| Crystal | Case | Method | Remark | E_VBM − E_vac(top) at 0.30 of the way from Γ to M [eV] | Layer 1 character of the valence-band maximum (bottom layer = 1) [%] | Layer 2 character of the valence-band maximum (bottom layer = 1) [%] | CBM at Γ vs. vacuum (top surface) [eV] | Layer-resolved CBM weight (layer 1, numbered bottom to top) [%] | Layer-resolved CBM weight (layer 2, numbered bottom to top) [%] |
|---|---|---|---|---|---|---|---|---|---|
| bilayer of α-In2Se3 (fourfold side up) on α-In2Se3 (fourfold side down) in AbBcA CaBbC stacking | sites lettered from the bottom, anions in capitals | HSE06 on r2SCAN+rVV10 geometries | not checked against measurements | -5.504 | 50 | 50 | -4.135 | 50 | 50 |